Calculated properties

We ran PET-OMAD-S (machine-learned potential) on orthorhombic Al6Pt2CaSr (Amm2) and found that its G_VRH is 31.78 GPa, its E_VRH is 83.61 GPa, its highest Gamma-point phonon wavenumber of the calculated cell is 341.9 cm⁻¹, its mixing energy relative to SrPtAl3 and CaPtAl3 in the I4mm structure is 3.217 meV/atom, its Poisson's ratio νH in the Hill approximation is 0.315 and its longitudinal wave speed cL in a polycrystal is 4.561 km s⁻¹.

We ran MACE-MPA-0 (machine-learned potential) on monoclinic V5TaC4 (C2/m) and found that its G_VRH is 107.9 GPa, its E_VRH is 282.6 GPa, its Poisson's ratio νH in the Hill approximation is 0.309, its longitudinal wave speed cL in a polycrystal is 7.260 km s⁻¹, its transverse sound velocity vt of the polycrystalline aggregate is 3.816 km s⁻¹ and its θD from elastic constants is 574.1 K.

When tetragonal Zn2Mg2S3Se (P4/mmm) is calculated with PET-OMat-S (machine-learned potential), the G_VRH is 43.06 GPa, the E_VRH is 108.1 GPa, the C11 is 125.1 GPa, the C12 is 43.78 GPa, the C13 is 47.62 GPa and the C33 is 135.8 GPa.

When La4PAs3 (Cmmm) is calculated with SevenNet-l3i5 (machine-learned potential), the G_VRH is 33.79 GPa, the E_VRH is 86.81 GPa, the Poisson's ratio νH in the Hill approximation is 0.285, the longitudinal wave speed cL in a polycrystal is 4.407 km s⁻¹, the transverse sound velocity vt of the polycrystalline aggregate is 2.418 km s⁻¹ and the θD from elastic constants is 260.8 K.

We ran MACE-MPA-0 (machine-learned potential) on rhombohedral Ga3WHf2 (R-3m) and found that its G_VRH is 76.34 GPa, its E_VRH is 201.3 GPa, its C11 is 249.2 GPa, its C12 is 136.1 GPa, its C13 is 134.4 GPa and its C33 is 383.9 GPa.

We ran PET-MAD-S 1.6 (machine-learned potential) on CaZr5N6 (C2/m) and found that its G_VRH is 141.2 GPa, its E_VRH is 344.6 GPa, its Poisson's ratio νH in the Hill approximation is 0.220, its longitudinal wave speed cL in a polycrystal is 7.787 km s⁻¹, its transverse sound velocity vt of the polycrystalline aggregate is 4.663 km s⁻¹ and its θD from elastic constants is 664.2 K.

When monoclinic AuSrSbTe3 (P21/m) is calculated with MACE-MPA-0 (machine-learned potential), the G_VRH is 12.06 GPa, the E_VRH is 31.10 GPa, the Poisson's ratio νH in the Hill approximation is 0.289, the longitudinal wave speed cL in a polycrystal is 2.469 km s⁻¹, the transverse sound velocity vt of the polycrystalline aggregate is 1.345 km s⁻¹ and the θD from elastic constants is 139.6 K.

We ran PET-OMat-S (machine-learned potential) on orthorhombic Co4Ir2V3Ta (Amm2) and found that its G_VRH is 85.55 GPa, its E_VRH is 228.6 GPa, its highest Gamma-point phonon wavenumber of the calculated cell is 327.8 cm⁻¹, its mixing energy relative to Ta2IrCo2 and V2IrCo2 in the P4/mbm structure is 14.54 meV/atom, its Poisson's ratio νH in the Hill approximation is 0.336 and its longitudinal wave speed cL in a polycrystal is 5.295 km s⁻¹.